DFT results

Q: What does LAK ΔSCF on r2SCAN geometries give for a Ga atom (with a share of the trapped electrons; neighbours O at 1.84, 1.87 and 1.99 Å; nearest metal Ga at 2.57 Å; 1.45 Å from the defect) at an O vacancy (charge 0; the missing O was bonded to 2 Ga and 1 Zn; nearest metals Ga at 1.4 Å, Ga at 1.6 Å, Zn at 2.2 Å, Ga at 3.3 Å and In at 3.3 Å) in a-InGaZnO4 (low density, 5.24 g/cc) (remark: not checked against measurements; a learned potential made the glass)?
A: The Ga 2p chemical shift in binding energy, referenced to the average of all Ga sites in the defect-free film is -0.22 eV.